Calculated properties

Calculations on AlN (wurtzite), Sc content 41.7% of cation sites ((0001) film at -1% biaxial strain, one quasi-random Al28Sc20N48 cell, single domain) with PBEsol (remark: not checked against measurements; functionals disagree widely) yield a piezoelectric constant e33 of 2.64 C/m².
Calculations on a B atom (bonded to 3 Cl, and to O of the surface) of intact adsorbed BCl3 on α-quartz SiO2(0001) with a geminal silanol density of 9.7 nm⁻² (coverage 0.70 per nm²) with HSE06 ΔSCF on r2SCAN+rVV10 geometries (remark: not checked against measurements) yield a core-level B 1s binding-energy shift (relative to B bonded to 3 Cl in gaseous BCl3) of -1.24 eV.